{"compound": "tetragonal AgZn2GaSe4", "space_group": "I-42m, no. 121", "method": "r2SCAN", "remark": "without LO-TO splitting", "highest zone-center phonon frequency [cm⁻¹]": 249}
{"compound": "hexagonal SrPdCd4", "space_group": "P-6m2, no. 187", "method": "HSE06", "remark": "without LO-TO splitting", "highest zone-center phonon frequency [cm⁻¹]": 175}
{"compound": "hexagonal LaIrZn", "space_group": "P-6m2, no. 187", "system": "+2.4% axial strain in the [1-100] direction", "method": "r2SCAN", "remark": "without LO-TO splitting", "highest zone-center phonon frequency [cm⁻¹]": 224}
{"compound": "rhombohedral HfSn2S6", "space_group": "R-3, no. 148", "system": "under 2 GPa pressure", "method": "HSE06+D3(BJ)", "remark": "without LO-TO splitting", "highest zone-center phonon frequency [cm⁻¹]": 352}